We ran LAK + defect scattering theory on the (Vac_Y + Oᵢ) complex in Al₃Y [P6₃/mmc] (remark: not checked against measurements) and found that its isotropic average of the dilute-limit defect resistivity per at.% is 59.9 μΩ cm per at.%.
When interstitial Cl in CuAl [C2/m] (having pushed one Cu off its site, cell with β = 125°) is calculated with PBEsol + defect scattering theory (remark: not checked against measurements; less reliable, as a host atom has left its site), the isotropic average of the dilute-limit defect resistivity per at.% is 25.4 μΩ cm per at.%.
When interstitial O next to a vacancy of Al in Al3Zr [Pm-3m] is calculated with PBEsol + defect scattering theory (remark: not checked against measurements; probably only metastable against splitting into two defects), the Δρ0/c in the dilute limit is 14.7 μΩ cm per at.%.